Calculated properties

compound & system & theory & remark & calculated slab band gap before the recoil [eV] \\
\hline
HBr-modified monoclinic HfO$_{2}$($\bar{1}$11) (10.7 HBr/nm², starting from the bare surface) & recoil ejection of H3O from the surface, 1.31 nm² cell at 0 K, H$_{3}$O (no covalent bonds to the surface, O 1.57 Å under the highest atom) kicked as a whole along the outward normal & r²SCAN & on a coarse k-mesh that may miss the band edges & 3.72 \\